First-principles data

Within RPBE//rev-vdW-DF2, TiF₂* on Si-terminated TiSi₂(021) (C49 phase, cell with a < c < b) (remark: the same calculation in rev-vdW-DF2 missed its lab check; the surface itself rearranges) is found to have a formation energy relative to Ti(s), HF(g) and H₂(g) of -3.47 eV.
Within B2GP-PLYP-D3(BJ)//ωB97X-D3(BJ), the gas-phase dissociation ZnEt(NiPr2) → ZnEt + NiPr2 (remark: not checked against measurements) is found to have a bond cleavage energy at 0 K of 3.09 eV.
Within DFT-r2SCAN, Al₂O₃ (alumina) (R3̄c, rhombohedral) (corundum-type structure, in compression along [2-1-10], other stresses relaxed) is found to have a shortest Al–O bond length at peak stress among bonds present in the unstrained crystal of 1.76 angstrom and a maximum Al–O bond length at peak stress (bonds as defined in the unstrained crystal) of 2.18 angstrom.
Within DFT-HSE06, Hf₀.₅Zr₀.₅O₂:Al,Ga (P21/c monoclinic), Al on 3.12% and Ga on 3.12% of cation sites, compensating vacancies on 1.56% of O sites (stress-free, one quasi-random Hf15Zr15AlGaO63 cell) (remark: not checked against measurements) is found to have a mean electronic dielectric constant of 4.31.
Ru(acac)3* on the Ru(101̄5) surface (acac: acetylacetonate) was studied in rev-vdW-DF2 (remark: this method missed its lab check), where its chemisorption or physisorption energy (negative if bound) equals -5.60 eV and its formation energy relative to Ru(s), CH₄(g), H₂O(g) and H₂(g) equals 11.47 eV.
Within DFT-r2SCAN, interstitial H near the interface of amorphous Al2O3 on β-Ga2O3(-201) (1.1 Å into the amorphous Al2O3 from interface 2, bonded to 1 O at charge +1, bonded to 1 Ga at charge -1) (remark: one site in one model; one charge is only metastable; the H stays a proton, with its electrons on the stack's own atoms; the same calculation in HSE06 missed its lab check) is found to have an ε(+1/0) − E_VBM(β-Ga₂O₃) of 4.35 eV.
Within ωB97M-V//ωB97X-D3(BJ), the reaction GeCl(OH)(g) → Ge(OH)(g) + Cl(g) (remark: not checked against measurements) is found to have a bond cleavage energy at 0 K of 4.30 eV.
Within ωB97M-V//PBE0-D3(BJ), the gas-phase reaction Ti(C5Me5)(OtBu)3 → Ti(C5Me5)(OH)(OtBu)2 + Me2C=CH2 (remark: not checked against measurements) is found to have an enthalpy of activation at 298 K (one step) of 230.6 kJ/mol, a one-step Gibbs energy of the transition state relative to the reactants at 298 K and 1 bar of 230 kJ/mol, a one-step Gibbs energy of the transition state relative to the reactants at 500 K and 1 bar of 229 kJ/mol and a one-step Gibbs energy of the transition state relative to the reactants at 700 K and 1 bar of 228 kJ/mol.